Calculated properties

Q: What does HSE06 give for Al on Si's site next to B on C's site in 4H-SiC (P63mc) (4H polytype, charge +1, spin 1/2, on the hexagonal site of Si and the quasi-cubic site of C, about Cs symmetry, nucleus: B with 3 Si at 1.93 to 1.96 Å and 1 Al at 2.38 Å, part of the defect and with the most spin) (remark: this charge is never the stable one; probably depends on the cell's size)?
A: The quadrupole coupling eQVzz/h of ¹¹B is 4.84 MHz, the field-gradient asymmetry η is 0.36, the net spin on the atom (in its Voronoi cell) is 0.168 electrons, the net s spin on the atom (in its PAW sphere) is 0.005 electrons and the net p spin on the atom (in its PAW sphere) is 0.106 electrons.

Q: What does HSE06 ΔSCF on r2SCAN+rVV10 geometries give for a Cl atom (in Cl2HSi; bonded to Si; Cl-Si 2.03 Å) of reacted SiHCl3 (split into Cl2HSi (on O) and Cl (on Zn)) on wurtzite ZnO(10-10) fluorinated to 11.9 F/nm² (coverage 0.75 per nm²) (remark: not checked against measurements; the surface is metastable, as it has a lower form; other products may be lower)?
A: The core-level Cl 2p3/2 binding-energy shift (relative to Cl bonded to Si in gaseous SiHCl3) is 0.23 eV.

Task: estimate the LAK on r2SCAN geometries result for a Zn atom (bonded to 4 O; 3.93 Å from the defect) at interstitial H (charge -1; as H on metal; nearest metals Zn at 1.7 Å, Zn at 1.7 Å, Zn at 1.9 Å, Zn at 3.1 Å and Zn at 3.2 Å) in amorphous In-Zn oxide (In:Zn = 1:5) (remark: such values missed their lab check; a learned potential made the glass; usually not the lowest form at this charge).
Answer: quadrupole coupling C_Q of ⁶⁷Zn 31.3 MHz

Q: What does harmonic transition-state theory on RPBE//rev-vdW-DF2 give for SiH3OC(CH3)(CHC(CH3)(O))* → SiH2OC(CH3)(CHC(CH3)(O))* + H* on Ni/Si-terminated NiSi(010) (axes b < a < c) (remark: the barrier may be too low, as DFT didn't follow the whole path)?
A: The log10 of the backward rate constant in s⁻¹ (300 °C, per site at unit coverages) is 5.9 and the log10 of the reaction probability per collision from the gas (300 °C) is -0.4.

Q: What does LAK with a full core hole on r2SCAN geometries give for an O atom (neighbours Ga at 1.89 Å (which has 5 O), Ga at 1.91 Å (5 O), In at 2.20 Å (6 O)) in amorphous In-Ga-O with In:Ga = 1:2 (defect-free, quenched sample 3, 1 eV broadening, energy scale calibrated to ZnO's measured peak) (remark: such values missed their lab check; a learned potential made the glass)?
A: The onset of the O K-edge absorption (where the cross-section reaches 0.25 Mb) is 532.27 eV, the centroid of the O K-edge absorption (over 528 to 548 eV) is 538.82 eV, the peak energy of the O K-edge absorption (1st of 4 peaks) is 533.9 eV, the peak energy of the O K-edge absorption (2nd of 4 peaks) is 537.2 eV, the peak energy of the O K-edge absorption (3rd of 4 peaks) is 539.7 eV and the peak energy of the O K-edge absorption (4th of 4 peaks) is 546.5 eV.

Task: estimate the rev-vdW-DF2 result for the band of the rock of CH3 bonded to N (the 2nd highest in wavenumber of 3 such; 3 modes per cell) at the reacting site after the step Mg-O-H* + Hf(NMe2)4 → Mg-O-Hf(NMe2)3* + HNMe2 (earlier: MgCp2 binds at O-H and loses Cp as CpH, then H2O replaces the grafted group's Cp with OH, releasing CpH) on (101)-oriented alpha-cristobalite SiO2 with 4.9 Q3 Si-OH surface sites per nm² (1.6 nm² cell) (remark: such values missed their lab check in r2SCAN+rVV10; the product may have lower forms).
Answer: harmonic wavenumber (intensity-weighted mean) 1120 cm-1

Task: estimate the r2SCAN+rVV10 result for a supported Ni_5 cluster on bare TaC(100) (lowest form found, unreacted with the surface) (remark: this method missed its lab check).
Answer: binding energy per atom against isolated adatoms (positive if bound) 0.78 eV, energy to detach one atom as an isolated adatom 0.68 eV, energy per atom relative to the bulk metal 0.67 eV, binding energy per atom against free atoms (positive if bound) 4.18 eV and energy to split into adsorbed clusters of 3 and 2 atoms 0.77 eV

Q: What does HSE06 give for Ru_Al in ordered Ga0.5Al0.5Sb (P-4m2) (an ordered alloy)?
A: The highest stable charge is 1 e.

Q: What does r2SCAN on HSE06 geometries give for the (Zr_Hf–Zr_Hf) defect complex in ferroelectric orthorhombic HfO2 (charge -1, spin 1/2, about C1 symmetry, nucleus: Zr with 7 O at 2.08 to 2.27 Å, part of the defect and with the most spin) (remark: hardly checked against measurements for such a metal; much of the isotropic part may be the PAW potential's error; the isotropic part is numerically unsure by about 3 MHz; the electron may be partly the host's own; the orbital term is left out, and may be large; the isotropic part lacks core polarization; in a test radical the isotropic part was over 25% off the all-electron value)?
A: The isotropic ⁹¹Zr hyperfine coupling a is 37.6 MHz.

Q: What does LAK with a full core hole on r2SCAN geometries give for an O atom (neighbours Ga at 1.86 Å (which has 4 O), Ga at 1.93 Å (5 O), In at 2.28 Å (6 O), In at 2.37 Å (6 O)) in amorphous In-Ga-Zn oxide (In:Ga:Zn = 3:2:1) (defect-free, quenched sample 8, 1 eV broadening, energy scale calibrated to ZnO's measured peak) (remark: not checked against measurements; a learned potential made the glass)?
A: The peak cross-section of the O K-edge absorption (1st of 2 peaks) is 1.31 Mb and the peak cross-section of the O K-edge absorption (2nd of 2 peaks) is 0.86 Mb.

Task: estimate the r2SCAN result for a Ga atom (bonded to 4 O and 1 H; to 5 O without the defect; 1.77 Å from the defect) at an O vacancy holding two H (charge 0; as two H on metals; the missing O was bonded to 1 In, 1 Ga and 1 Zn; nearest metals Zn at 2.1 Å, Ga at 2.2 Å, In at 2.6 Å, Ga at 2.8 Å and Zn at 3.1 Å) in amorphous In-Ga-Zn oxide (In:Ga:Zn = 1:4:1) (remark: such values missed their lab check; a learned potential made the glass).
Answer: quadrupole coupling C_Q of ⁷¹Ga 11.1 MHz and field-gradient asymmetry η 0.72

Task: estimate the r2SCAN result for the (N_O–N_O) defect complex in MgO (charge +3, C2v symmetry, local vibrational mode: the highest of 2, mainly a stretch of N-N).
Answer: share of the mode's kinetic energy (on one of the defect's two N) 0.51, share of the mode's kinetic energy (on the other of the defect's two N) 0.48 and angle of the motion from a ⟨110⟩ direction (for one of the defect's two N) 0 degrees

Task: estimate the r2SCAN on HSE06 geometries result for Al on Si's site next to P on Si's site in HfSiO4 (I41/amd) (charge -1, spin 1/2, about C1 symmetry, nucleus: O with 1 P at 1.60 Å and 2 Hf at 2.20 to 2.33 Å, 1.6 Å from the atom with the most spin) (remark: this charge is never the stable one; in a test radical the isotropic part was over 25% off the all-electron value).
Answer: isotropic ¹⁷O hyperfine coupling a -24.1 MHz and axial ¹⁷O hyperfine coupling b (A∥ = a + 2b) -4.38 MHz

Task: estimate the harmonic transition-state theory on optB88-vdW//rev-vdW-DF2 result for the surface step Co(CH2CHCH2)* + H* → Co* + CH3CHCH2* on the Co/Si-terminated CoSi2(110) surface (remark: the same calculation in rev-vdW-DF2 missed its lab check on barriers; the saddle is only one stage's, and another may be higher; DFT didn't follow the whole path).
Answer: log10 of the forward rate constant in s⁻¹ (200 °C, per site at unit coverages) 6.1, log10 of the forward rate constant in s⁻¹ (300 °C, per site at unit coverages) 7.4, log10 of the forward rate constant in s⁻¹ (400 °C, per site at unit coverages) 8.2 and log10 of the backward rate constant in s⁻¹ (300 °C, per site at unit coverages) -0.2

Task: estimate the r2SCAN+rVV10 result for the etch step (*N)2(*NH)Si(OCH3) + HF(g) + H2O(g) → (*N)2SiF(OCH3)···*NH2 + H2O(g) (HF adding across the Si-N back bond (to *NH), with H2O as the proton's relay) on β-Si3N4(0001) slab capped with 6.0 NH2/nm² and 6.0 NH/nm² (1.50 nm² cell).
Answer: zero-point correction to the activation barrier (from the adsorbed state) 0.03 eV and zero-point correction to the co-adsorption energy of both molecules before reaction 0.16 eV

Q: What does transition-state theory on rev-vdW-DF2//r2SCAN+rVV10 give for the reaction WF6 → WF5* + F* (dissociative adsorption) on bare InP(110) (1.47 nm² cell) (remark: r2SCAN+rVV10 missed its lab check on barriers)?
A: The log10 of the rate of crossing the barrier in s⁻¹ (from the gas at 1 Torr, per free site, 100 °C) is -3.1, the log10 of the rate of crossing the barrier in s⁻¹ (from the gas at 1 Torr, per free site, 200 °C) is -2.2, the log10 of the rate of crossing the barrier in s⁻¹ (from the gas at 1 Torr, per free site, 300 °C) is -1.5, the log10 of the rate of crossing the barrier in s⁻¹ (from the gas at 1 Torr, per free site, 400 °C) is -1.0, the log10 of the rate constant of crossing the barrier in s⁻¹ (from the adsorbed state, 100 °C) is 1.6 and the log10 of the rate constant of crossing the barrier in s⁻¹ (from the adsorbed state, 200 °C) is 4.0.

Q: What does r2SCAN with half a core hole give for an O atom (neighbours Zn at 1.94 Å (which has 4 O), Zn at 2.02 Å (4 O), Zn at 2.13 Å (3 O), In at 2.15 Å (5 O); 2.59 Å from the defect) at an O vacancy (charge 0; the missing O was bonded to 1 In and 3 Zn; nearest metals Zn at 1.5 Å, Zn at 1.6 Å, Zn at 1.6 Å, In at 2.4 Å and Zn at 3.6 Å) in amorphous phase of In-Ga-Zn-O with 1:1:4 cation stoichiometry (1 eV broadening, energy scale calibrated to ZnO's measured peak) (remark: such values missed their lab check; a learned potential made the glass)?
A: The onset of the O K-edge absorption (where the cross-section reaches 0.25 Mb) is 531.67 eV, the centroid of the O K-edge absorption (over 528 to 548 eV) is 538.58 eV, the peak energy of the O K-edge absorption (1st of 2 peaks) is 534.9 eV and the peak energy of the O K-edge absorption (2nd of 2 peaks) is 541.9 eV.

Q: What does r2SCAN give for interstitial K in FeSi-type RuSi (P213) (remark: the guest may have taken a host atom's site; this charge state isn't settled)?
A: The distance from the K atom to its nearest neighbour, Ru (charge -1) is 2.46 Å.

Task: estimate the r2SCAN result for an O atom (bonded to 2 Ga and 2 Zn at 1.88 to 2.06 Å) in amorphous phase of In-Ga-Zn-O with 2:3:1 cation stoichiometry (defect-free, quenched sample 5) (remark: such values missed their lab check; a learned potential made the glass).
Answer: quadrupole coupling C_Q of ¹⁷O 1.35 MHz and field-gradient asymmetry η 0.73

Q: What does r2SCAN+rVV10//rev-vdW-DF2 give for SiH4* dissociation to SiH3* and H* on C54-phase TiSi2(131) with mixed Si/Ti termination (indexed with a < b < c) (remark: not checked against measurements)?
A: The reaction energy (each species adsorbed separately) is -0.65 eV.

Q: What does r2SCAN give for antipolar orthorhombic (Pbca) Hf0.5Zr0.5O2 with Al on 6.25% of the cation sites, Ti on 3.12% of the cation sites and compensating vacancies on 1.56% of the O sites (stress-free, one quasi-random Zr15Hf14Al2TiO63 cell) (remark: not checked against measurements)?
A: The shortest edge of the pseudocubic cell is 5.005 Å, the middle edge of the pseudocubic cell is 5.047 Å and the longest edge of the pseudocubic cell is 5.217 Å.

Q: What does r2SCAN-D4//ωB97X-D3(BJ) give for the gas-phase dissociative ionization e⁻ + Pt(CO)2(NMe3) → Pt(CO)(NMe3) + CO⁺ + 2 e⁻ (remark: not checked against measurements)?
A: The thermochemical threshold energy at 0 K is 14.77 eV.

Q: What does HSE06 give for S-decorated O vacancy near the interface of amorphous SiO2 on amorphous InGaZnO4 (1.3 Å into the amorphous InGaZnO4 from interface 1) (remark: one site in one model; the passivant doesn't stay bonded at the defect; this method missed its lab check)?
A: The isotropic S-33 hyperfine coupling of the atom with the most spin (charge state +5) is 48.8 MHz.

Task: estimate the RPBE result for N2H4 on bare TiN(111) (Ti termination) (coverage 1.08 per nm², intact) (remark: the slab's magnetism is unchecked; at best metastable, as a reacted form is lower in r2SCAN+rVV10).
Answer: shortest bond from adsorbate N to surface Ti 2.32 Å